{"formula": "amorphous Ga-Zn oxide (Ga:Zn = 5:1)", "case": "O atom (bonded to 3 Ga at 1.83 to 1.92 Å) (the highest in coupling of 3 such), defect-free, quenched sample 6", "xc": "r2SCAN meta-GGA", "remark": "such values missed their lab check; a learned potential made the glass", "quadrupole coupling C_Q of ¹⁷O [MHz]": 6.09, "field-gradient asymmetry η": 0.40}
{"formula": "a-InGaO (In:Ga = 1:5)", "case": "O atom (bonded to 1 In and 2 Ga at 1.81 to 2.09 Å), defect-free, quenched sample 4", "xc": "HSE06 on r2SCAN geometries", "remark": "such values missed their lab check; a learned potential made the glass", "quadrupole coupling C_Q of ¹⁷O [MHz]": 6.65}
{"formula": "a-InGaO (In:Ga = 2:1)", "case": "O atom (bonded to 4 In at 2.08 to 2.34 Å), defect-free, quenched sample 5", "xc": "r2SCAN meta-GGA", "remark": "such values missed their lab check; a learned potential made the glass; the sign means little, as η is near 1", "quadrupole coupling C_Q of ¹⁷O [MHz]": 1.69, "field-gradient asymmetry η": 0.91}
{"formula": "a-InGaZnO (In:Ga:Zn = 1:3:6)", "case": "O atom (bonded to 1 In, 1 Ga and 2 Zn; 2.36 Å from the defect) at interstitial H (charge -1; as H on metal; nearest metals Zn at 1.6 Å, Zn at 1.9 Å, Zn at 2.7 Å, Ga at 2.9 Å and Zn at 3.3 Å)", "xc": "HSE06 on r2SCAN geometries", "remark": "such values missed their lab check; a learned potential made the glass; usually not the lowest form at this charge; includes a lasting rearrangement of the glass", "quadrupole coupling C_Q of ¹⁷O [MHz]": 4.16}
{"formula": "a-InGaZnO (In:Ga:Zn = 3:2:1)", "case": "O atom (bonded to 2 Ga and 1 Zn at 1.86 to 1.90 Å), defect-free, quenched sample 8", "xc": "r2SCAN meta-GGA", "remark": "such values missed their lab check; a learned potential made the glass", "quadrupole coupling C_Q of ¹⁷O [MHz]": 6.37, "field-gradient asymmetry η": 0.30}
{"formula": "a-InZnO (In:Zn = 2:1)", "case": "O atom (neighbours Zn at 1.92 Å (which has 4 O), In at 2.05 Å (5 O), In at 2.12 Å (5 O); 2.5 Å from the defect) at an O vacancy (charge +2; the missing O was bonded to 3 In and 1 Zn; nearest metals In at 2.3 Å, In at 2.5 Å, In at 2.6 Å, In at 2.8 Å and Zn at 2.9 Å)", "xc": "r2SCAN meta-GGA", "remark": "such values missed their lab check; a learned potential made the glass; includes a lasting rearrangement of the glass", "quadrupole coupling C_Q of ¹⁷O [MHz]": 4.69, "field-gradient asymmetry η": 0.47}
{"formula": "a-InZnO (In:Zn = 1:2)", "case": "O atom (bonded to 2 In and 2 Zn; 3.30 Å from the defect) at an O vacancy (charge 0; the missing O was bonded to 2 In and 2 Zn; nearest metals In at 1.5 Å, Zn at 1.9 Å, Zn at 2.4 Å, In at 2.5 Å and Zn at 2.9 Å)", "xc": "r2SCAN meta-GGA", "remark": "such values missed their lab check; a learned potential made the glass; includes a lasting rearrangement of the glass", "quadrupole coupling C_Q of ¹⁷O [MHz]": 1.94, "field-gradient asymmetry η": 0.47}
{"formula": "a-GaZnO (Ga:Zn = 1:1)", "case": "O atom (neighbours Ga at 1.82 Å (which has 4 O), Ga at 1.90 Å (3 O), Zn at 1.96 Å (4 O); 3.5 Å from the defect) at an O vacancy (charge 0; the missing O was bonded to 3 Ga; nearest metals Ga at 1.5 Å, Ga at 1.9 Å, Ga at 2.1 Å, Zn at 3.2 Å and Zn at 3.6 Å)", "xc": "LAK on r2SCAN geometries", "remark": "such values missed their lab check; a learned potential made the glass; includes a lasting rearrangement of the glass", "quadrupole coupling C_Q of ¹⁷O [MHz]": 4.57, "field-gradient asymmetry η": 0.64}
{"formula": "a-InGaZnO (In:Ga:Zn = 5:1:3)", "case": "O atom (bonded to 3 In and 1 Zn; 3.06 Å from the defect) at an O vacancy (charge +2; the missing O was bonded to 2 In and 1 Ga; nearest metals In at 1.4 Å, In at 2.5 Å, Zn at 2.9 Å, Ga at 3.0 Å and Zn at 3.3 Å)", "xc": "HSE06 on r2SCAN geometries", "remark": "such values missed their lab check; a learned potential made the glass; includes a lasting rearrangement of the glass", "quadrupole coupling C_Q of ¹⁷O [MHz]": 1.66}
{"formula": "InGaZnO₄ in a low-density amorphous state at 5.24 g/cm³", "case": "O atom (bonded to 3 In and 1 Zn; 2.74 Å from the defect) at an O vacancy with one H 2.5 Å away (charge -1; as H on metal; the missing O was bonded to 2 In and 2 Zn; the metals nearest to the vacant site are In at 1.7 Å, Zn at 1.8 Å, In at 2.1 Å, Zn at 2.3 Å and Ga at 3.4 Å)", "xc": "LAK on r2SCAN geometries", "remark": "such values missed their lab check; a learned potential made the glass; it may ionize in a larger cell; metals trap two of the electrons, and in HSE06 such forms are almost never as stable as charge +1", "quadrupole coupling C_Q of ¹⁷O [MHz]": 1.87}
{"formula": "a-InGaZnO (In:Ga:Zn = 1:2:1)", "case": "O atom (bonded to 3 In and 1 Zn at 2.08 to 2.19 Å), defect-free, quenched sample 7", "xc": "HSE06 on r2SCAN geometries", "remark": "such values missed their lab check; a learned potential made the glass", "quadrupole coupling C_Q of ¹⁷O [MHz]": 4.73}
{"formula": "amorphous Ga-Zn oxide (Ga:Zn = 1:2)", "case": "O atom (bonded to 1 Ga and 2 Zn; 3.29 Å from the defect) at an O vacancy with one H 3.9 Å away (charge -1; as H on metal; the missing O was bonded to 4 Zn; the metals nearest to the vacant site are Zn at 1.6 Å, Zn at 1.8 Å, Zn at 1.9 Å, Zn at 2.1 Å and Zn at 2.9 Å)", "xc": "LAK on r2SCAN geometries", "remark": "such values missed their lab check; a learned potential made the glass; it may ionize in a larger cell; metals trap two of the electrons, and in HSE06 such forms are almost never as stable as charge +1", "quadrupole coupling C_Q of ¹⁷O [MHz]": -5.48}
{"formula": "amorphous In-Ga-Zn oxide (In:Ga:Zn = 1:4:1)", "case": "O atom (bonded to 3 Ga; 2.88 Å from the defect) at an O vacancy (charge +2; the missing O was bonded to 3 Ga; nearest metals Ga at 2.4 Å, Ga at 2.7 Å, Ga at 2.9 Å, Ga at 3.3 Å and Ga at 3.5 Å)", "xc": "HSE06 on r2SCAN geometries", "remark": "such values missed their lab check; a learned potential made the glass", "quadrupole coupling C_Q of ¹⁷O [MHz]": 4.79}
{"formula": "a-InGaZnO (In:Ga:Zn = 2:1:3)", "case": "O atom (bonded to 2 In, 1 Ga and 1 Zn at 1.84 to 2.30 Å), defect-free, quenched sample 5", "xc": "r2SCAN meta-GGA", "remark": "such values missed their lab check; a learned potential made the glass; the sign means little, as η is near 1", "quadrupole coupling C_Q of ¹⁷O [MHz]": -2.45, "field-gradient asymmetry η": 0.90}
{"formula": "a-InGaZnO (In:Ga:Zn = 3:1:1)", "case": "O atom (bonded to 2 In and 2 Zn; to 1 In and 2 Zn without the defect; 3.33 Å from the defect) at an O vacancy holding one H (charge -1; as H on metal; the missing O was bonded to 2 In and 2 Zn; nearest metals Zn at 1.7 Å, In at 1.9 Å, Zn at 2.2 Å, In at 2.4 Å and Zn at 3.3 Å)", "xc": "r2SCAN meta-GGA", "remark": "such values missed their lab check; a learned potential made the glass; it may ionize in a larger cell; metals trap two of the electrons, and in HSE06 such forms are almost never as stable as charge +1", "quadrupole coupling C_Q of ¹⁷O [MHz]": 3.72, "field-gradient asymmetry η": 0.17}
{"formula": "a-GaZnO (Ga:Zn = 2:1)", "case": "O atom (bonded to 2 Ga and 1 Zn; 2.20 Å from the defect) at interstitial H (charge -1; as a hydroxyl; nearest metals Ga at 2.5 Å, Zn at 2.5 Å, Zn at 2.5 Å, Ga at 3.0 Å and Ga at 3.0 Å)", "xc": "HSE06 on r2SCAN geometries", "remark": "such values missed their lab check; a learned potential made the glass; metals trap two of the electrons; includes a lasting rearrangement of the glass", "quadrupole coupling C_Q of ¹⁷O [MHz]": 6.41}
{"formula": "a-InZnO (In:Zn = 5:1)", "case": "O atom (bonded to 4 In; 3.42 Å from the defect) at interstitial H (charge -1; as a hydroxyl; nearest metals In at 2.6 Å, In at 3.0 Å, In at 3.0 Å, In at 3.3 Å and In at 3.3 Å)", "xc": "r2SCAN meta-GGA", "remark": "such values missed their lab check; a learned potential made the glass; the structure isn't a minimum in HSE06; it may ionize in a larger cell; metals trap two of the electrons, and in HSE06 such forms are almost never as stable as charge +1; includes a lasting rearrangement of the glass; the sign means little, as η is near 1", "quadrupole coupling C_Q of ¹⁷O [MHz]": 1.70, "field-gradient asymmetry η": 0.99}
{"formula": "amorphous In-Ga-Zn oxide (In:Ga:Zn = 2:3:1)", "case": "O atom (bonded to 2 In, 1 Ga and 1 Zn; 3.55 Å from the defect) at an O vacancy (charge +2; the missing O was bonded to 2 In, 1 Ga and 1 Zn; nearest metals In at 2.0 Å, Zn at 2.0 Å, In at 2.4 Å, Ga at 2.6 Å and Ga at 3.6 Å)", "xc": "LAK on r2SCAN geometries", "remark": "such values missed their lab check; a learned potential made the glass", "quadrupole coupling C_Q of ¹⁷O [MHz]": 2.85}
{"formula": "a-InGaZnO (In:Ga:Zn = 5:1:6)", "case": "O atom (of a hydroxyl; neighbours In at 2.24 Å (which has 6 O), In at 2.25 Å (5 O), Zn at 2.27 Å (5 O); H at 0.970 Å; 0.97 Å from the defect) at interstitial H (charge +1; as a hydroxyl; nearest metals In at 2.6 Å, In at 2.6 Å, Zn at 2.7 Å, Zn at 2.7 Å and In at 3.0 Å)", "xc": "HSE06 on r2SCAN geometries", "remark": "such values missed their lab check; a learned potential made the glass", "quadrupole coupling C_Q of ¹⁷O [MHz]": -6.29, "field-gradient asymmetry η": 0.79}
{"formula": "amorphous In-Ga oxide (In:Ga = 1:1)", "case": "O atom (bonded to 3 In and 1 Ga; 2.65 Å from the defect) at an O vacancy (charge 0; the missing O was bonded to 3 In and 1 Ga; nearest metals In at 1.7 Å, Ga at 1.8 Å, In at 2.2 Å, In at 2.6 Å and Ga at 3.0 Å)", "xc": "HSE06 on r2SCAN geometries", "remark": "such values missed their lab check; a learned potential made the glass", "quadrupole coupling C_Q of ¹⁷O [MHz]": 2.46}
{"formula": "a-InGaO (In:Ga = 1:2)", "case": "O atom (bonded to 1 In and 2 Ga at 1.90 to 2.18 Å), defect-free, quenched sample 7", "xc": "r2SCAN meta-GGA", "remark": "such values missed their lab check; a learned potential made the glass", "quadrupole coupling C_Q of ¹⁷O [MHz]": -3.65, "field-gradient asymmetry η": 0.57}
{"formula": "a-InZnO (In:Zn = 1:5)", "case": "O atom (bonded to 4 Zn; 3.04 Å from the defect) at an O vacancy (charge 0; the missing O was bonded to 4 Zn; nearest metals Zn at 1.6 Å, Zn at 1.8 Å, Zn at 1.8 Å, Zn at 2.2 Å and Zn at 2.7 Å)", "xc": "LAK on r2SCAN geometries", "remark": "such values missed their lab check; a learned potential made the glass; it may ionize in a larger cell", "quadrupole coupling C_Q of ¹⁷O [MHz]": -3.39}
{"formula": "In₂O₃ in the amorphous phase", "case": "O atom (bonded to 4 In; 3.71 Å from the defect) at an O vacancy (charge +2; the missing O was bonded to 3 In; nearest metals In at 2.1 Å, In at 2.2 Å, In at 2.5 Å, In at 3.4 Å and In at 3.8 Å)", "xc": "r2SCAN meta-GGA", "remark": "such values missed their lab check; a learned potential made the glass", "quadrupole coupling C_Q of ¹⁷O [MHz]": 1.68, "field-gradient asymmetry η": 0.88}